When GaN (P63mc) with Ti on 6.25% of the Ga sites (2.7×10²¹ cm⁻³) (periodic array of neutral dopants, at the undoped r2SCAN lattice, site symmetry m, no spin-orbit coupling) is calculated with TASK on r2SCAN geometries (remark: not checked against measurements; another form is close in energy, and other methods may prefer it; dopant states pin the Fermi level, so the carrier count is an estimate), the centroid of the second-lowest majority-spin Ti d band in the conduction band, measured from the valence band maximum is 4.15 eV, the second-lowest majority-spin Ti d conduction-band level bottom above the VBM is 3.88 eV, the upper edge of the second-lowest majority-spin Ti d resonance in the conduction band relative to the VBM is 4.32 eV, the occupancy of the second-lowest spin-majority Ti d band inside the conduction band is 0.0 % and the share on Ti of the second-lowest majority-spin Ti d level in the conduction band is 82 %.